First-principles data

Formula; Symmetry; Case; Functional; Remark; Result
Pt4S3Se3Te2; P1; V substituting for Pt (next to 5 S and 1 Se), 1 in 8; rVV10; -; substitution energy E_sub -0.86 eV
Li₂Ba₂SbBi; P6̄m2; -; GGA-PBEsol; -; average volume per atom 31.4 Å³ per atom
BaCa₂Br₆(112̄0) surface; P3̄1m; d_slab = 14.7 Å; HSEsol; -; calculated E_gap 5.44 eV
MgTiNb₂O₈; C2; neutral v_{Nb} defect (4-fold site), supercell of 24 atoms; GGA-PBEsol; -; "net spin magnetisation per cell 5 μB; maximum local spin moment 1.018 μB"
InGa3Sb4; Pm; Si substituting for Ga (site 2 of 3), 1 in 12; MACE-MPA-0 (machine-learned potential); -; substitution energy E_sub 0.98 eV
Cu₂SiS₂Se(010) surface; Imm2; d_slab = 5.5 Å; r²SCAN; -; surface formation energy 0.39 J m-2
Ba₂LaRuO₆; R3̄; In_{Ru} defect, substitution level 1/4; PBEsol+DMFT; not the ground state; "largest local d moment surviving at long times in the paramagnet 2.264 μB; maximum equal-time d-shell moment 2.604 μB"
RaCa₂As₂(112̄0) surface; P3̄m1; d_slab = 12.2 Å; r²SCAN; -; CBM depth below vacuum 2.41 eV
MgMnGe(100) surface; P4/nmm; d_slab = 3.8 Å; r²SCAN; -; vacuum work function 3.97 eV
MgPbSe₂(112̄0) surface; R3m; d_slab = 10.0 Å; MACE-MPA-0 (machine-learned potential); -; surface formation energy 0.31 J m-2
RuCuAl₄(100) surface; P4/nbm; d_slab = 11.9 Å; HSE; doubtful; DOS within ~0.2 eV of E_F 0.310 states/eV per atom
ScZr₂Al₃; Imma; -; PET-OMAD-S (machine-learned potential); -; average volume per atom 18.8 Å³ per atom
orthorhombic-I ZrO2; Pbca; (010) surface, 10.0 Å film; HSE; -; ionization potential (IP) 8.13 eV
Ni3RhAl8; Pm-3m; -; r²SCAN; -; "ρ_calc 4.471 g/cm3; mean nearest-neighbour distance 2.453 Å; cell length a 5.685 Å; mean nearest-neighbour (NN) distance of rhodium for a coordination number of 8 2.504 Å; mean nearest-neighbour (NN) distance of nickel for a coordination number of 8 2.448 Å"
AuBi(101̄0) surface; P6₃/mmc; d_slab = 15.9 Å; HSEsol; -; vacuum work function 4.06 eV
TiSnPt₂Se₈; P1̄; Cl_{Se} defect (site 4 of 4), substitution level 1/16; optB88-vdW; -; substitution energy E_sub -1.32 eV